First-principles data

At the DFT-PBEsol level, tetragonal Mo1 Pt2 W1 [P4/mmm, No. 123] (on the lattice of WMoRh2) shows a lowest optical phonon at the zone centre (negative if imaginary) of 109.9 cm⁻¹.

At the PET-OMat-S (machine-learned potential) level, triclinic Cl5 Co1 F1 Sn1 [P1, No. 1] shows a lowest optical phonon at the zone centre (negative if imaginary) of 76.13 cm⁻¹.